DFT results

Calculations on NiAs-type nickel bismuthide with RPBE (remark: not checked against measurements) yield a ballistic conductance per area (across the (0001) plane) of 0.745 ×10¹⁵ S/m², a ballistic conductance per area (across the (10-10) plane) of 0.870 ×10¹⁵ S/m², a ballistic conductance per area (across the (11-20) plane) of 0.890 ×10¹⁵ S/m², a ballistic conductance per area (across the (10-11) plane) of 0.823 ×10¹⁵ S/m² and a ballistic conductance per area (mean over all planes) of 0.822 ×10¹⁵ S/m². Calculations on LiRhIn2 (Fm-3m) (r2SCAN structure) with PBEsol yield a ballistic conductance per area (across the (001) plane) of 0.808 ×10¹⁵ S/m², a ballistic conductance per area (across the (110) plane) of 0.771 ×10¹⁵ S/m² and a ballistic conductance per area (across the (111) plane) of 0.803 ×10¹⁵ S/m². With r2SCAN, we obtain for L12 scandium trialuminide (Pm$\bar{3}$m) (r2SCAN-optimized geometry) a ballistic conductance per area (across the (001) plane) of 0.581 ×10¹⁵ S/m², a ballistic conductance per area (across the (110) plane) of 0.571 ×10¹⁵ S/m² and a ballistic conductance per area (across the (111) plane) of 0.545 ×10¹⁵ S/m². With HSE06, we obtain for Y$_3$Os intermetallic (Pnma) (r2SCAN-optimized geometry with lattice parameters c < a < b) a ballistic conductance per area (across the (001) plane) of 0.239 ×10¹⁵ S/m², a ballistic conductance per area (across the (100) plane) of 0.210 ×10¹⁵ S/m², a ballistic conductance per area (across the (010) plane) of 0.228 ×10¹⁵ S/m², a ballistic conductance per area (across the (110) plane) of 0.219 ×10¹⁵ S/m², a ballistic conductance per area (across the (101) plane) of 0.231 ×10¹⁵ S/m² and a ballistic conductance per area (across the (011) plane) of 0.234 ×10¹⁵ S/m².